Simulation summary

Calculations on interstitial N in bixbyite In2O3 (Ia-3) (net spin 2 μB at charge +1 and 1 μB at charge 0) with r2SCAN meta-GGA (remark: such values missed their lab check) yield a relaxation energy in charge state +1, from the equilibrium geometry of charge state 0 of 0.96 eV, a Huang–Rhys factor S for relaxation in charge state +1 from the geometry of charge state 0 of 25, an energy of the effective phonon mode at charge +1, 1D configuration coordinate for the +1/0 transition of 33 meV and an energy of the effective phonon mode at charge 0, 1D configuration coordinate for the +1/0 transition of 37 meV.
Calculations on Na at the Ga position in beta-Ga2O3 (C2/m) (on Ga bonded to 6 O at 2.00 Å on average, magnetization 0 μB per cell at charge 0 and 1 μB per cell at charge -1) with HSE06 hybrid DFT (remark: a lower electronic state was found; from an extrapolated curve; such values missed their lab check) yield a relaxation energy in charge state -1, from the equilibrium geometry of charge state 0 of 4.38 eV.
With r2SCAN meta-GGA, we obtain for C at the O position in rutile SnO2 (total magnetic moment 0 μB for q = +6 and 1 μB for q = +5) (remark: it has rearranged away from the named sites; the same atoms are lower as another defect; one charge is never the lowest (negative U); an unsure charge correction; such values missed their lab check) a relaxation energy in charge state +6, from the equilibrium geometry of charge state +5 of 0.78 eV, a Huang–Rhys factor S for relaxation in charge state +6 from the geometry of charge state +5 of 27, an energy of the effective phonon mode at charge +6, 1D configuration coordinate for the +6/+5 transition of 21 meV and an energy of the effective phonon mode at charge +5, 1D configuration coordinate for the +6/+5 transition of 17 meV.
Calculations on the complex formed by a substitutional Al atom and the vacancy in C (Fd-3m) (total magnetic moment 1 μB for q = -2 and 0 μB for q = -3) with HISS (remark: an unsure charge correction; such values missed their lab check) yield a relaxation energy in charge state -2, from the equilibrium geometry of charge state -3 of 0.10 eV, a Huang–Rhys factor S for relaxation in charge state -2 from the geometry of charge state -3 of 1.8, an energy of the effective phonon mode at charge -2, 1D configuration coordinate for the -2/-3 transition of 59 meV, a relaxation energy in charge state -3, from the equilibrium geometry of charge state -2 of 0.25 eV, a Huang–Rhys factor S for relaxation in charge state -3 from the geometry of charge state -2 of 3.1 and an energy of the effective phonon mode at charge -3, 1D configuration coordinate for the -2/-3 transition of 79 meV.
Calculations on Cr at the Zn position in zinc-blende ZnSe (total magnetic moment 4 μB for q = 0 and 5 μB for q = -1) with DD-r²SCAN (remark: such values missed their lab check) yield a relaxation energy in charge state 0, from the equilibrium geometry of charge state -1 of 0.21 eV, a Huang–Rhys factor S for relaxation in charge state 0 from the geometry of charge state -1 of 13, an energy of the effective phonon mode at charge 0, 1D configuration coordinate for the 0/-1 transition of 13 meV, a relaxation energy in charge state -1, from the equilibrium geometry of charge state 0 of 0.23 eV, a Huang–Rhys factor S for relaxation in charge state -1 from the geometry of charge state 0 of 14 and an energy of the effective phonon mode at charge -1, 1D configuration coordinate for the 0/-1 transition of 14 meV.
Calculations on the complex formed by an O vacancy defect and the H interstitial in monoclinic HfO2 (P21/c) (on O bonded to 3 Hf at 2.08 Å on average, magnetization 0 μB per cell at charge +1 and 1 μB per cell at charge 0) with r2SCAN meta-GGA (remark: one charge is never the lowest (negative U); from an extrapolated curve; such values missed their lab check) yield a relaxation energy in charge state 0, from the equilibrium geometry of charge state +1 of 0.66 eV and a Huang–Rhys factor S for relaxation in charge state 0 from the geometry of charge state +1 of 17.
Calculations on Mg on Si's site next to a vacancy of Si in 4H-SiC (P63mc) (on the quasi-cubic site of Si and the quasi-cubic site of Si, net spin 1 μB at charge +1 and 0 μB at charge 0) with HISS (remark: the spin is unsure; may be a broken-symmetry spin state; the same atoms are lower as another defect; such values missed their lab check) yield a relaxation energy in charge state +1, from the equilibrium geometry of charge state 0 of 0.45 eV, a Huang–Rhys factor S for relaxation in charge state +1 from the geometry of charge state 0 of 7.5, an energy of the effective phonon mode at charge +1, 1D configuration coordinate for the +1/0 transition of 54 meV, a relaxation energy in charge state 0, from the equilibrium geometry of charge state +1 of 0.53 eV, a Huang–Rhys factor S for relaxation in charge state 0 from the geometry of charge state +1 of 8.1 and an energy of the effective phonon mode at charge 0, 1D configuration coordinate for the +1/0 transition of 60 meV.
Calculations on Cl on N's site in wurtzite AlN (P63mc) (net spin 0 μB at charge +2 and 1 μB at charge +1) with r2SCAN meta-GGA (remark: from an extrapolated curve; such values missed their lab check) yield a relaxation energy in charge state +1, from the equilibrium geometry of charge state +2 of 1.09 eV and a Huang–Rhys factor S for relaxation in charge state +1 from the geometry of charge state +2 of 18.
Calculations on the complex formed by P at the Si position and P at the Si position in beta-Si3N4 (P63/m) (total magnetic moment 0 μB for q = +2 and 1 μB for q = +1) with r2SCAN meta-GGA (remark: one charge is never the lowest (negative U); the pair isn't bound at some charges; such values missed their lab check) yield a relaxation energy in charge state +2, from the equilibrium geometry of charge state +1 of 1.98 eV, a Huang–Rhys factor S for relaxation in charge state +2 from the geometry of charge state +1 of 30, an energy of the effective phonon mode at charge +2, 1D configuration coordinate for the +2/+1 transition of 61 meV, a relaxation energy in charge state +1, from the equilibrium geometry of charge state +2 of 1.08 eV, a Huang–Rhys factor S for relaxation in charge state +1 from the geometry of charge state +2 of 20 and an energy of the effective phonon mode at charge +1, 1D configuration coordinate for the +2/+1 transition of 47 meV.
Calculations on Mn on Hf's site in HfSiO4 (I41/amd) (net spin 5 μB at charge +2 and 4 μB at charge +1) with HSE06 hybrid DFT (remark: the spin is unsure; such values missed their lab check) yield a relaxation energy in charge state +1, from the equilibrium geometry of charge state +2 of 1.68 eV.
With r²SCAN with HSE06 band edges, we obtain for the Si interstitial in luzonite Ga0.75Al0.25As (P-43m) (ordered phase of the alloy) (remark: a lower state may be missing; unreliable, as a larger cell changes the relaxation energy greatly) a reorganisation energy λ for electron capture by a centre of charge +1 of 0.90 eV and a mean phonon energy ħω for electron capture at q = +1 of 14 meV.
Calculations on the complex formed by S at the O position and the Li interstitial in alpha-quartz SiO2 (total magnetic moment 1 μB for q = 0 and 0 μB for q = -1) with HSE06 hybrid DFT (remark: one charge is never the lowest (negative U); such values missed their lab check) yield a relaxation energy in charge state 0, from the equilibrium geometry of charge state -1 of 2.13 eV, a Huang–Rhys factor S for relaxation in charge state 0 from the geometry of charge state -1 of 81, an energy of the effective phonon mode at charge 0, 1D configuration coordinate for the 0/-1 transition of 23 meV, a relaxation energy in charge state -1, from the equilibrium geometry of charge state 0 of 1.87 eV, a Huang–Rhys factor S for relaxation in charge state -1 from the geometry of charge state 0 of 63 and an energy of the effective phonon mode at charge -1, 1D configuration coordinate for the 0/-1 transition of 25 meV.
Calculations on the complex formed by a substitutional Au atom and a substitutional N atom in diamond cubic Si (Fd-3m) (total magnetic moment 1 μB for q = +1 and 2 μB for q = 0) with r2SCAN meta-GGA (remark: the spin is unsure; such values missed their lab check) yield a relaxation energy in charge state +1, from the equilibrium geometry of charge state 0 of 0.05 eV, a Huang–Rhys factor S for relaxation in charge state +1 from the geometry of charge state 0 of 2.6, an energy of the effective phonon mode at charge +1, 1D configuration coordinate for the +1/0 transition of 18 meV, a relaxation energy in charge state 0, from the equilibrium geometry of charge state +1 of 0.08 eV, a Huang–Rhys factor S for relaxation in charge state 0 from the geometry of charge state +1 of 4.1 and an energy of the effective phonon mode at charge 0, 1D configuration coordinate for the +1/0 transition of 19 meV.
Calculations on the H interstitial in Cu2O (Pn-3m) (net spin moment: 1 μB for charge 0, 0 μB for charge -1, metastable defect configuration for charge -1) with HSE06 hybrid DFT (remark: such values missed their lab check) yield a relaxation energy in charge state 0, from the equilibrium geometry of charge state -1 of 0.19 eV, a Huang–Rhys factor S for relaxation in charge state 0 from the geometry of charge state -1 of 10, an energy of the effective phonon mode at charge 0, 1D configuration coordinate for the 0/-1 transition of 16 meV, a relaxation energy in charge state -1, from the equilibrium geometry of charge state 0 of 0.16 eV, a Huang–Rhys factor S for relaxation in charge state -1 from the geometry of charge state 0 of 9.9 and an energy of the effective phonon mode at charge -1, 1D configuration coordinate for the 0/-1 transition of 13 meV.
With HSE06 hybrid DFT, we obtain for Co at the Mg position in rock-salt MgO (total magnetic moment 3 μB for q = 0 and 2 μB for q = -1) (remark: such values missed their lab check) a relaxation energy in charge state 0, from the equilibrium geometry of charge state -1 of 1.22 eV, a Huang–Rhys factor S for relaxation in charge state 0 from the geometry of charge state -1 of 16, an energy of the effective phonon mode at charge 0, 1D configuration coordinate for the 0/-1 transition of 72 meV, a relaxation energy in charge state -1, from the equilibrium geometry of charge state 0 of 1.21 eV, a Huang–Rhys factor S for relaxation in charge state -1 from the geometry of charge state 0 of 16 and an energy of the effective phonon mode at charge -1, 1D configuration coordinate for the 0/-1 transition of 72 meV.
Calculations on the complex formed by Be at the Ga position and a Ga vacancy defect in wurtzite GaN (P63mc) (total magnetic moment 2 μB for q = -2 and 1 μB for q = -3) with DD-r²SCAN (remark: the pair isn't bound at some charges; such values missed their lab check) yield a relaxation energy in charge state -2, from the equilibrium geometry of charge state -3 of 0.60 eV, a Huang–Rhys factor S for relaxation in charge state -2 from the geometry of charge state -3 of 14, an energy of the effective phonon mode at charge -2, 1D configuration coordinate for the -2/-3 transition of 37 meV, a relaxation energy in charge state -3, from the equilibrium geometry of charge state -2 of 0.67 eV, a Huang–Rhys factor S for relaxation in charge state -3 from the geometry of charge state -2 of 14 and an energy of the effective phonon mode at charge -3, 1D configuration coordinate for the -2/-3 transition of 41 meV.
With HISS, we obtain for Sb at the Y position in cubic Y2O3 (Ia-3) (on Y bonded to 6 O at 2.28 Å on average, magnetization 0 μB per cell at charge 0 and 1 μB per cell at charge -1, not the lowest-energy form at charge -1) (remark: one charge is never the lowest (negative U); such values missed their lab check) a relaxation energy in charge state 0, from the equilibrium geometry of charge state -1 of 2.07 eV, a Huang–Rhys factor S for relaxation in charge state 0 from the geometry of charge state -1 of 84, an energy of the effective phonon mode at charge 0, 1D configuration coordinate for the 0/-1 transition of 22 meV and an energy of the effective phonon mode at charge -1, 1D configuration coordinate for the 0/-1 transition of 21 meV.
Calculations on N on Ge's site next to Sn on Ge's site in diamond-cubic Ge (Fd-3m) (net spin 1 μB at charge 0 and 0 μB at charge -1) with DD-r²SCAN (remark: from an extrapolated curve; such values missed their lab check) yield a relaxation energy in charge state 0, from the equilibrium geometry of charge state -1 of 0.50 eV.
With r2SCAN meta-GGA, we obtain for Ga on Hf's site next to a vacancy of O in HfZrO4 (Pc) (on the O site with 2 Hf + 1 Zr neighbours at a mean 2.11 Å, net spin 1 μB at charge -2 and 0 μB at charge -3) (remark: it has rearranged away from the named sites; such values missed their lab check) a relaxation energy in charge state -2, from the equilibrium geometry of charge state -3 of 0.78 eV, a Huang–Rhys factor S for relaxation in charge state -2 from the geometry of charge state -3 of 30, an energy of the effective phonon mode at charge -2, 1D configuration coordinate for the -2/-3 transition of 19 meV, a relaxation energy in charge state -3, from the equilibrium geometry of charge state -2 of 0.66 eV, a Huang–Rhys factor S for relaxation in charge state -3 from the geometry of charge state -2 of 22 and an energy of the effective phonon mode at charge -3, 1D configuration coordinate for the -2/-3 transition of 20 meV.
With HSE06 hybrid DFT, we obtain for F at the O position in quartz-type GeO2 (total magnetic moment 0 μB for q = +1 and 1 μB for q = 0) (remark: one charge is never the lowest (negative U); from an extrapolated curve; such values missed their lab check) a relaxation energy in charge state 0, from the equilibrium geometry of charge state +1 of 1.94 eV.
Calculations on Se on O's site in wurtzite ZnO (P63mc) (net spin 0 μB at charge +2 and 1 μB at charge +1) with HISS (remark: from an extrapolated curve; such values missed their lab check) yield a relaxation energy in charge state +2, from the equilibrium geometry of charge state +1 of 1.78 eV and a relaxation energy in charge state +1, from the equilibrium geometry of charge state +2 of 2.77 eV.
With r2SCAN meta-GGA, we obtain for Ag at the Zr position in monoclinic ZrO2 (P21/c) (total magnetic moment 0 μB for q = +1 and 1 μB for q = 0) (remark: the same atoms are lower as another defect; the spin is unsure; one charge is never the lowest (negative U); from an extrapolated curve; such values missed their lab check) a relaxation energy in charge state +1, from the equilibrium geometry of charge state 0 of 2.99 eV.